{"compound": "pristine Ru(0001)", "system": "surface Ru atom (bonded to H and 9 Ru; level with the adsorbate-free surface's top heavy atom; one of 2 alike) beside reacted SiH2(NEt2)2 (split into C8H20N2Si (on Ru) and 2 × H (on Ru)), coverage 0.63 per nm²", "method": "r2SCAN ΔSCF on r2SCAN+rVV10 geometries", "remark": "its lab check passed, but had no case like this; other products may be lower", "core-level Ru 3d5/2 binding energy (from the Fermi level, calibrated to one measured line) [eV]": 279.62, "core-level Ru 3d5/2 binding-energy shift (relative to the substrate's own line) [eV]": -0.37, "initial-state part of the Ru 3d5/2 shift (relative to the substrate's own line) [eV]": -0.28, "final-state (screening) part of the Ru 3d5/2 shift (relative to the substrate's own line) [eV]": -0.09}